First-principles data

| crystal | space group | system | functional | remark | result |
|---|---|---|---|---|---|
| orthorhombic palladium diselenide | - | valence-band holes | r2SCAN + SOC | The undoped crystal's own electrons and holes change the coefficient by 10 μV/K or more up to 10²⁰ per cm³ at 300 K, up to 10²⁰ at 600 K and up to 10²⁰ at 900 K, and the second set's often at heavier doping and lower temperature too. Those values, of which some even have their sign reversed, hang on the overlap, and on giving electrons and holes the same relaxation time. r2SCAN can close a real gap. HSE06 gives these bands a gap of 0.57 eV | thermopower at 300 K for a doping level of 1e+18 cm⁻³ -39 μV/K; thermopower at 300 K for a doping level of 1e+19 cm⁻³ -14 μV/K; thermopower at 300 K for a doping level of 1e+20 cm⁻³ 98 μV/K; thermopower at 300 K for a doping level of 1e+21 cm⁻³ 24 μV/K |
| strontium magnesium fluoride | Cmc21 | electrons as charge carriers | HSE06 + SOC | - | thermopower at 300 K for a doping level of 1e+18 cm⁻³ -418 μV/K; thermopower at 300 K for a doping level of 1e+19 cm⁻³ -226 μV/K; thermopower at 300 K for a doping level of 1e+20 cm⁻³ -76 μV/K |